Calculated properties

Crystal  System  Method  Remark  Result
Ruddlesden-Popper Sr<sub>5</sub>Ti<sub>4</sub>O<sub>13</sub> with 1 Sr replaced by Ca per 2 formula units  relaxed to zero stress, space group P1, axes of the undistorted Ruddlesden-Popper cell, a ≤ b  PBEsol on r²SCAN+rVV10 geometries  not checked against measurements  mean Born effective charge of Sr along a 2.49 e; mean Born effective charge of Sr along b 2.49 e; mean Born effective charge of Sr along c 2.60 e; mean Born effective charge of Ca along a 2.33 e; mean Born effective charge of Ca along b 2.40 e; mean Born effective charge of Ca along c 3.08 e
SrTiO<sub>3</sub> in the perovskite structure with 4 Na and 4 Nb substituting for Sr and Ti, respectively, per 8 f.u.  one special quasirandom structure, stress-free, space group P1, pseudo-cubic axes ordered a ≤ b ≤ c  PBEsol on r²SCAN+rVV10 geometries  not checked against measurements  mean Born effective charge of Sr along a 2.42 e; mean Born effective charge of Sr along b 2.49 e; mean Born effective charge of Sr along c 2.63 e; mean Born effective charge of Na along a 1.13 e; mean Born effective charge of Na along b 1.13 e; mean Born effective charge of Na along c 1.12 e